MACE-MPA-0 (machine-learned potential) run on BaSrZrRuO6 [Pmmm] (remark: doubtful: the cell and its end members may not have kept one structure) finished: energy of mixing ΔE_mix (reference states: Sr2ZrRuO6 and Ba2ZrRuO6, both in space group P4/mmm) = 1.846 meV atom⁻¹